First-principles data

A Zn atom (bonded to 4 O; 3.09 Å from the defect) at interstitial H (charge -1; as a hydroxyl; nearest metals Ga at 2.4 Å, Ga at 2.4 Å, Zn at 2.6 Å, Zn at 3.1 Å and Zn at 3.1 Å) in InGaZnO4 in the amorphous phase was studied in HSE06 on r²SCAN geometries (remark: such values missed their lab check; a learned potential made the glass; metals trap two of the electrons, and in HSE06 such forms are almost never as stable as charge +1; includes a lasting rearrangement of the glass), where its QCC C_Q for Zn-67 equals -8.9 MHz.